Calculated properties

a-SiO<sub>2</sub> surface, OH coverage 4.1 nm⁻², etch step (*O)3SiF + HF(g) → (*O)2SiF2 + *OH (HF breaking the Si-O back bond), 1.45 nm² cell, Si site starting with one 1.58 Å bond to F and 1.60, 1.61 and 1.63 Å bonds to O / HSE06-D3(BJ)//r2SCAN+rVV10 (remark: not checked against measurements; one patch of a glass that a learned potential made; one site of one small amorphous model; the reference surface relaxed to a lower form; the surface is metastable, as it has a lower form) / E<sub>ads</sub> of the reactant prior to reaction (more negative = stronger binding): -0.53 eV
bare Ge(001)-2×1 surface, reaction SiH2I2(g) → SiH2I* + I* (dissociative adsorption; the two halves go to facing atoms of two dimer rows) at whichever two nearby dimer atoms give the lowest path (bare Ge and bare Ge), A = 2.56 nm² per surface cell / rev-vdW-DF2//r2SCAN+rVV10 (remark: not checked against measurements) / adsorption energy before reaction, E(adsorbed) − E(separated): -0.67 eV / reaction energy relative to the separated reactants: -1.74 eV / E(product, best site found) − E(separated reactants): -2.00 eV
Si(110) surface with each topmost Si atom bonded to one H atom, etch step (*Si)(*SiH)Si(OH)2 + H2O(g) → (*SiH)Si(OH)3 + *SiH (H2O breaking the Si-Si back bond; once the site has reacted with 1 H2O), simulation cell of 1.25 nm² / HSE06-D3(BJ)//r2SCAN+rVV10 with a ωB97M-V cluster correction (remark: not checked against measurements) / E<sub>ads</sub> = E(surface + reactant) − E(surface) − E(reactant): -0.45 eV / reaction energy from separated reactants to product: -1.58 eV
β-Si<sub>3</sub>N<sub>4</sub>(0001) surface terminated with 6.0 F and 6.0 NH per nm², ligand transfer F* + SiCl(CH3)3 → Cl* + SiF(CH3)3, which hands Cl to a top Si atom (originally bonded to 3 N and 1 F), surface area of 1.50 nm² per cell / r2SCAN+rVV10 (remark: not checked against measurements) / E<sub>ads</sub> of the reactant prior to reaction (more negative = stronger binding): -0.46 eV / reaction energy from the separated reactants to the separated products: 0.26 eV / energy of the adsorbed products relative to the separated reactants, before desorption: -0.33 eV / E<sub>des</sub> of the gaseous product: 0.59 eV